Simulation summary

| compound | space group | system | theory | remark | substitution energy [eV] |
|---|---|---|---|---|---|
| CoLa2MgC | P4/mmm | cobalt-site iron (Fe_Co), 1 in 6 | rev-vdW-DF2 | doubtful: it includes the strain energy of another functional's geometry | 0.13 |
| Zr4GaPN2 | P-6m2 | C substituting for N, 1 in 8 | PBEsol | - | 1.59 |
| Nb2TiSi2 | P4/mbm | silicon-site aluminum (Al_Si), 1 in 12 | PET-OMat-S (machine-learned potential) | - | 0.84 |
| Cu2La2O5 | Pbam | lanthanum-site niobium (Nb_La), 1 in 8 | TM | doubtful: it includes the strain energy of another functional's geometry | 2.75 |